DFT results

According to PBEsol, the band of the bend of CH bonded to two C and Ru (mixed with the Si-O stretch of OH bonded to Ru and Si; the 5th highest in wavenumber of 5 such; 6 modes per cell) at the reacting site before the step O-Ru(C5H5)* + H2O + H2O → O-Ru(OH)* + CpH + H2O (earlier: RuCp2 binds at O-H and loses Cp as CpH) on hydroxylated α-cristobalite SiO2(101) (single silanols, 4.9 OH/nm²) (slab model with a cell area of 1.6 nm²) (remark: such values missed their lab check in r2SCAN+rVV10) has an intensity-weighted average harmonic wavenumber of 819 1/cm.